## monoclinic Ba<sub>6</sub>SbP<sub>2</sub>I<sub>3</sub> (space group C2/m, #12), 121Sb Mössbauer effect
r²SCAN+rVV10 results
isomer shift against InSb (Sb): 1.16 mm/s
quadrupole coupling (Sb): -2.09 mm/s
field gradient Vzz (Sb): 4.76 ×10²¹ V/m²
field gradient's asymmetry (Sb): 0.04

## Cs3Pu3SbSe8 (space group R-3m), 121Sb Mössbauer spectrum
r²SCAN+rVV10 results
isomer shift against InSb (Sb): -7.96 mm/s
quadrupole coupling (Sb): 1.70 mm/s
field gradient Vzz (Sb): -3.88 ×10²¹ V/m²
field gradient's asymmetry (Sb): 0.00